When TaMnCoAl (F-43m) is calculated with PET-OMat-S (machine-learned potential), the shear modulus (Hill average) is 125.5 GPa, the Young's modulus (Hill average) is 313.3 GPa, the elastic constant C11 is 379.6 GPa, the elastic constant C12 is 120.4 GPa, the elastic constant C44 is 122.9 GPa and the Poisson's ratio (Hill average) is 0.247.
We ran SevenNet-0 (machine-learned potential) on hafnium(IV) sulfide (P2₁/c) and found that its shear modulus (Hill average) is 34.02 GPa and its Young's modulus (Hill average) is 86.98 GPa.
When rock-salt indium mononitride is calculated with rev-vdW-DF2, the shear modulus (Hill average) is 96.80 GPa, the Young's modulus (Hill average) is 241.3 GPa, the energy relative to the wurtzite structure is 176.1 meV/atom, the Poisson's ratio (Hill average) is 0.246, the longitudinal speed of sound in a polycrystal is 5.943 km/s and the transverse speed of sound in a polycrystal is 3.448 km/s.
When Ga₅AlAs₅Sb (P3m1) is calculated with PBEsol, the shear modulus (Hill average) is 36.39 GPa, the Young's modulus (Hill average) is 92.06 GPa, the elastic constant C11 is 116.2 GPa, the elastic constant C12 is 46.93 GPa, the elastic constant C13 is 29.96 GPa and the elastic constant C33 is 141.9 GPa.